First-principles data

Task: estimate the RPA@PBEsol result for cubic MnFe2Al [#225] (remark: not the ground state; doubtful: it includes the strain energy of another functional's geometry).
Answer: formation energy -0.17 eV per atom

Q: What does GGA-PBEsol give for tetragonal MoAu2Cu [#123]?
A: The formation energy is 0.10 eV per atom.

Q: What does GGA-PBEsol give for tetragonal Cu2OSe [#122]?
A: The formation energy is -0.26 eV per atom.

Q: What does HSE06 hybrid DFT give for tetragonal ScTa2Ga4 [#139] (remark: doubtful: it includes the strain energy of another functional's geometry)?
A: The formation energy is -0.45 eV per atom.

Q: What does r²SCAN+rVV10 give for trigonal ordered ZrS0.5Se0.5Te [#156]?
A: The formation energy is -1.39 eV per atom.

Task: estimate the DFT-LDA result for hexagonal TiIrGe [#187] (remark: doubtful: it includes the strain energy of another functional's geometry).
Answer: formation energy -0.75 eV per atom

Q: What does r2SCAN meta-GGA give for rhombohedral Sr2Pd3In [#166]?
A: The formation energy is -0.68 eV per atom.

Task: estimate the r2SCAN meta-GGA result for V3Sn [P4/mmm].
Answer: formation energy -0.06 eV per atom
In experiments on V3Sn (cubic, Pm-3n), the formation enthalpy is -0.173 eV/atom (298 K).